DFT results

Compound & Symmetry & Case & Method & Remark & Result & measured \\
\hline
ordered Fe$_3$Sn$_{0.5}$Ge$_{0.5}$ & P4/mmm & - & DFT-r2SCAN & - & formation enthalpy 0.01 eV atom⁻¹ & - \\
KNp$_2$Te$_6$ & Immm & biaxial ε$_∥$ = +2%, (001) plane & vdW-DF2 & - & theoretical band gap 0.00 eV & - \\
In4Al2P3Sb2As & R3 & -2.25% biaxial strain in the (10-10) plane, other dimensions held & GW (G0W0@r²SCAN) & - & theoretical band gap 0.64 eV & - \\
FeIr3Ga2 & P4/mmm & +2% biaxial strain in the (110) plane & DFT-PBEsol & doubtful & strain energy per atom 12.29 meV atom⁻¹ & - \\
CaRuO$_4$ & I4$_1$/amd & biaxial ε$_∥$ = -1%, (001) plane & DFT-r2SCAN & - & harmonic mean of the directional hole effective masses 3.181 m_0; largest local spin magnetic moment μ$_{spin}$ 1.071 μ_B; strain energy per atom 1.660 meV atom⁻¹; mean in-plane stress (negative in compression) -1.519 GPa & - \\
HgInAsS & R3m & - & PET-MAD-S 1.6 (machine-learned potential) & - & average volume per atom 27.4 Å^3/atom & - \\
Ag2ZnSiS4 & Pc & - & r²SCANh & - & theoretical band gap 2.89 eV & band gap 3.28 eV (monoclinic, direct) \\
SrAu$_2$SiS$_4$ & I222 & - & rSCAN & doubtful: it includes the strain energy of another functional's geometry & formation enthalpy -0.93 eV atom⁻¹ & - \\
PdCo$_3$Au$_3$In$_5$ & P3m1 & - & DFT-PBEsol & - & net magnetic moment μ 0.22 μB per atom & - \\
C14H14Cl2HgN2O & P-1 & at 3 GPa & rVV10 & doubtful & harmonic mean of the directional hole effective masses 6.435 m_0 & - \\
ordered In$_{0.25}$Ga$_{0.25}$Al$_{0.5}$N & C2/m & - & DFT (LDA) & - & theoretical band gap 1.96 eV & - \\
CdO & Fm-3m & -4.5% uniaxial strain along [001], other dimensions held & MACE-MPA-0 (machine-learned potential) & - & strain energy per atom 18.55 meV atom⁻¹; uniaxial stress σ (positive in tension) -10.60 GPa & - \\